WMoSSe$_{3}$ (P3m1) | PBE+D3(BJ) | unit-cell edge length a 3.246 Å | lattice parameter c 25.21 Å
Fe$_{7}$Co (Im$\bar{3}$m), palladium substituting for cobalt, 1/4 substitution | DFT (PBEsol) | unit-cell edge length a 5.627 Å | avg. dopant–NN distance (8 neighbors) 2.503 Å | change in average atomic volume 1.857 %